{"compound": "Au5AgGa2", "space_group": "I4/mcm", "method": "DFT (PBEsol)", "density of states within about 0.4 eV of the Fermi level [states/eV per atom]": 0.245}
{"compound": "Cu2V(10-10) surface", "space_group": "P6/mmm, No. 191", "system": "7.2 Å thick layer", "method": "DFT (PBEsol)", "work function [eV]": 5.1}